amorphous InGaZnO4, O atom (neighbours Ga at 1.90 Å (which has 3 O), Ga at 1.94 Å (4 O), Zn at 2.12 Å (3 O), In at 2.27 Å (6 O); 2.58 Å from the defect) at an O vacancy holding two H (charge 0; as two H on metals; the missing O was bonded to 2 Ga and 1 Zn; nearest metals Ga at 1.7 Å, Ga at 1.9 Å, Zn at 2.0 Å, Zn at 3.8 Å and In at 3.9 Å) / LAK on r2SCAN geometries (remark: such values missed their lab check; a learned potential made the glass) / electric quadrupole coupling constant C_Q of the O-17 nucleus 3.89 MHz / asymmetry ηQ of the quadrupole coupling tensor 0.85